Calculated properties

a monoclinic Sc$_6$GeS$_5$(0 1 0) slab (#12) (5.5 Å thick film) was studied in HSE12s (remark: doubtful: it includes the strain energy of another functional's geometry), where its surface energy equals 1.07 J/m². Within DFT-HSE06, a monoclinic ZrTe$_2$(1 1 0) slab (#12) (10.7 Å thick film) (remark: doubtful: it includes the strain energy of another functional's geometry) is found to have a surface energy of 0.59 J/m².